LDA predicts that rock-salt indium nitride (001) [Fm-3m] (9.3 Å slab) (remark: doubtful: it includes the strain energy of another functional's geometry) has an E_surf of 1.10 J/m^2.
PET-OMAD-S (machine-learned potential) predicts that orthorhombic ZrWGe2Si2 (010) [Amm2] (7.1 Å slab) has an E_surf of 1.58 J/m^2.
GGA-PBE gives trigonal ZnNiTe2 (10-10) [P-3m1] (7.3 Å slab) (remark: doubtful: it includes the strain energy of another functional's geometry) an E_surf of 0.14 J/m^2.
SevenNet-0 (machine-learned potential) gives monoclinic ordered TiGe0.5Si1.5 (100) [C2] (8.5 Å slab) an E_surf of 1.13 J/m^2.
PET-OMat-S (machine-learned potential) gives cubic GeNiSi (110) [F-43m] (7.8 Å slab) an E_surf of 0.94 J/m^2.
rSCAN gives the (110) surface of cubic calcium hexaboride (CaB6) [Pm-3m] (5.9 Å slab) (remark: doubtful: it includes the strain energy of another functional's geometry) an E_surf of 3.06 J/m^2.
LDA gives the (11-20) surface of HfZr [P-6m2] (16.1 Å film) (remark: doubtful: it includes the strain energy of another functional's geometry) an E_surf of 2.14 J/m^2.
PET-OMat-S (machine-learned potential) gives the (11-20) surface of rhombohedral barium hexafluorogermanate (BaGeF6) [R-3m] (3.7 Å slab) an E_surf of 0.26 J/m^2.
GGA-PBEsol predicts that wurtzite zinc selenide (10-10) [P63mc] (10.3 Å slab) has an E_surf of 0.37 J/m^2. In the lab, ZnSe (F-43m) shows a surface energy of 0.6 J/m² ((110) face, fracture energy, fracture experiments).
EAM (force field) predicts that monoclinic CuAu (010) [C2/m] (5.5 Å slab) has an E_surf of 1.44 J/m^2.
r²SCAN predicts that monoclinic cobalt monogermanide (100) [C2/m] (11.3 Å slab) (remark: doubtful: it includes the strain energy of another functional's geometry) has an E_surf of 1.85 J/m^2.
MACE-MPA-0 (machine-learned potential) predicts that L10 NiFe (101) [P4/mmm] (16.5 Å slab) has an E_surf of 2.27 J/m^2.
PET-OMat-S (machine-learned potential) predicts that rhombohedral ZrRuN2 (11-20) [R-3m] (8.3 Å slab) has an E_surf of 2.50 J/m^2.
EAM (force field) gives monoclinic PtAu3 (010) [C2/m] (4.3 Å slab) an E_surf of 0.72 J/m^2.
LDA predicts that tetragonal In3P2Sb (100) [I-4m2] (4.3 Å slab) (remark: doubtful: it includes the strain energy of another functional's geometry) has an E_surf of 0.55 J/m^2.
PET-MAD-S 1.6 (machine-learned potential) predicts that MnP-type platinum monogermanide (001) (6.1 Å slab) has an E_surf of 1.08 J/m^2.
r²SCAN predicts that α-cristobalite silica (001) [P41212] (5.3 Å slab) has an E_surf of 2.22 J/m^2. In experiments on SiO2 (amorphous), the mean surface energy is 0.259 J/m² (296 K, surface enthalpy, dried precipitated silica gel, heat of solution calorimetry).
PBE+rVV10L gives the (0001) surface of hexagonal niobium digermanide (NbGe2) [P6222] (6.8 Å slab) (remark: doubtful: it includes the strain energy of another functional's geometry) an E_surf of 2.02 J/m^2.
PET-OMat-S (machine-learned potential) predicts that B2 AlNi (110) (16.4 Å slab) has an E_surf of 1.57 J/m^2.
GGA-PBEsol predicts that the (010) surface of Ta2As3P [Cm] (8.3 Å film) has an E_surf of 1.96 J/m^2.
GGA-PBEsol gives the (001) surface of orthorhombic nickel monoboride (NiB) [Cmcm] (8.9 Å slab) (remark: doubtful: it includes the strain energy of another functional's geometry) an E_surf of 2.84 J/m^2.
PET-OMAD-S (machine-learned potential) gives tetragonal Nb4N3 (100) (6.5 Å slab) an E_surf of 1.50 J/m^2.
GGA-PBEsol predicts that orthorhombic ordered Sn0.5Ge0.5O2 (010) [Cmmm] (9.8 Å slab) has an E_surf of 1.21 J/m^2.
EAM (force field) gives the (10-10) surface of AgAl [P-3m1] (7.7 Å film) an E_surf of 0.97 J/m^2.
GGA-PBEsol predicts that the (10-10) surface of Mn3Ir [P63/mmc] (4.4 Å film) (remark: doubtful) has an E_surf of 3.22 J/m^2.
PW91 gives orthorhombic NbIrSi (100) [Pnma] (9.6 Å slab) (remark: doubtful: it includes the strain energy of another functional's geometry) an E_surf of 3.12 J/m^2.
GGA-PBEsol predicts that trigonal ordered W0.5Mo0.5N (11-20) [P3m1] (4.4 Å slab) has an E_surf of 1.63 J/m^2.
GGA-PBE gives cubic Ni2ZnCu (110) [Fm-3m] (4.0 Å slab) (remark: doubtful: it includes the strain energy of another functional's geometry) an E_surf of 1.52 J/m^2.
EAM (force field) gives fcc ruthenium (111) (10.9 Å slab) an E_surf of 2.67 J/m^2.
GGA-PBE gives cubic BeFeNiSi (110) [F-43m] (9.5 Å slab) (remark: doubtful: it includes the strain energy of another functional's geometry) an E_surf of 2.32 J/m^2.
r²SCAN gives the (110) surface of zinc-blende AlP [F-43m] (13.5 Å film) an E_surf of 1.04 J/m^2.
rev-vdW-DF2 predicts that orthorhombic IrCuAl2 (110) [Cmme] (4.3 Å slab) (remark: doubtful: it includes the strain energy of another functional's geometry) has an E_surf of 1.80 J/m^2.